Simulation summary

When Bi4GeSe7 (P-3m1, No. 164) is calculated with HSE06+D3, the net moment is 0.0 μB/atom. When Sr2Pt7Ga12 (P-6, No. 174) is calculated with r2SCAN, the net moment is 0.0 μB/atom. When CoIn7Ga8Al16O48 (C2, No. 5) is calculated with r2SCAN (remark: the magnetic order is undecided), the net moment is 0.1 μB/atom. When Zr5Sn3O (P63/mcm) is calculated with r2SCAN, the net moment is 0.0 μB/atom. We ran HSE06 on La2SiO4Se (Pbcm, No. 57) and found that its net moment is 0.0 μB/atom. We ran r2SCAN on δ-MoC and found that its net moment is 0.0 μB/atom. We ran r2SCAN on MgMnGe (P4/nmm) and found that its net moment is 0.0 μB/atom. When V2Te2O9 (Fdd2, No. 43) is calculated with r2SCAN+rVV10, the net moment is 0.0 μB/atom. When NiIr3 (I4/mmm, No. 139) is calculated with r2SCAN, the net moment is 0.3 μB/atom. We ran r2SCAN on Ca2NF (R-3m, No. 166) and found that its net moment is 0.0 μB/atom. We ran r2SCAN on La6Rh3Au (Amm2, No. 38) and found that its net moment is 0.0 μB/atom. We ran r2SCAN+rVV10 on Sr3CaS4 (Cmmm, No. 65) and found that its net moment is 0.0 μB/atom. We ran r2SCAN+U on LiV4O10 (P1, No. 1) (remark: the magnetic order is undecided) and found that its net moment is 0.0 μB/atom. When Cs2AgNbS4 (Fddd, No. 70) is calculated with r2SCAN+rVV10, the net moment is 0.0 μB/atom. We ran r2SCAN on DyMnGe (Pnma, No. 62) (remark: 4f moments left out) and found that its net moment is 0.0 μB/atom. When CaInSb (Cmcm) is calculated with r2SCAN+rVV10, the net moment is 0.0 μB/atom. When ScAsTe (P4/nmm, No. 129) is calculated with optB86b-vdW, the net moment is 0.0 μB/atom. When rock-salt MnO (Fm-3m) is calculated with r2SCAN+U, the net moment is 0.0 μB/atom. We ran r2SCAN on CaGd2BeO5 (Pna2_1, No. 33) (remark: the magnetic order is undecided) and found that its net moment is 0.0 μB/atom. We ran r2SCAN on Fe6CoGe (R-3m, No. 166) and found that its net moment is 2.1 μB/atom. When DyNb2Ga4 (I4/mmm) is calculated with r2SCAN (remark: 4f moments left out), the net moment is 0.0 μB/atom. When IrCuB (Fdd2, No. 43) is calculated with r2SCAN, the net moment is 0.0 μB/atom. We ran HSE06 on Sr2ZnTeO6 (P21/c) and found that its net moment is 0.0 μB/atom. We ran r2SCAN on Ti11O14 (C2/m, No. 12) (remark: the magnetic order is undecided) and found that its net moment is 0.0 μB/atom.